Ir(EtCp)(CO) adsorbed on Ir(111) by rev-vdW-DF2 => minimum Ir-Ir bond length between adsorbate and surface 2.59 angstrom, shortest C–Ir bond length between adsorbate and surface 1.96 angstrom, longest C-C bond length in the adsorbate 1.52 angstrom, largest Ir-C bond length inside the adsorbate 2.27 angstrom, C–O bond length in the adsorbate 1.18 angstrom